Calculated properties

At the HSE06 level, rhombohedral Li2TaNbO6 (R3, rhombohedral) shows a calculated width of the largest electronic gap close to EF of 5.048 eV and a calculated energy separation between the highest filled and lowest empty states of 5.048 eV.

At the PBE level, Ga substituting for Si in ScZnSi (P-6m2) (1 in 12) shows a D(E) averaged from about 0.4 eV below to about 0.4 eV above EF of 0.423 states/eV per atom.

At the PBEsol level, hexagonal Mg2PtSi (P63/mmc, hexagonal) shows a D(E) averaged from about 0.2 eV below to about 0.2 eV above EF of 0.239 states/eV per atom.

At the PBE level, a neutral Te-on-Se antisite in Zn3SeTe2 (Cmc21) (24-atom cell, from the pure elements) shows an energy of formation of 0.51 eV.